Q: What does r2SCAN give for an ordered alloy with Mo on 1 of 16 W sites in W [Im-3m] (neutral W15Mo cell of symmetry Pm-3m, in tension along [100], other stresses relaxed)?
A: The bond length d of the most stretched W–W pair at a tensile strain of 0% is 3.164 Å, the bond length d of the most stretched W–W pair at a tensile strain of 1% is 3.196 Å, the bond length d of the most stretched W–W pair at a tensile strain of 2.5% is 3.244 Å, the bond length d of the most stretched W–W pair at a tensile strain of 5% is 3.324 Å, the bond length d of the most stretched W–W pair at a tensile strain of 7.5% is 3.405 Å and the bond length d of the most stretched W–W pair at a tensile strain of 10% is 3.487 Å.